a-InGaZnO₄ at a low density of 5.53 g/cm³, In atom (neighbours O at 2.08, 2.10 and 2.24 Å; H at 1.68 Å; nearest metal In at 3.37 Å; 1.68 Å from the defect) at an O vacancy with one H 2.4 Å away (charge 0; as H on metal; the missing O was bonded to 2 In and 1 Zn; the metals nearest to the vacant site are In at 1.9 Å, In at 2.3 Å, Zn at 2.4 Å, In at 3.2 Å and Zn at 3.3 Å); HSE06 on r2SCAN geometries (remark: a learned potential made the glass; this form is never the stable one in HSE06); s-orbital spin population in the atom's PAW sphere -0.005 electrons; p spin population ρp inside the atom's PAW sphere 0.003 electrons; d-projected spin population within the atomic PAW sphere 0.005 electrons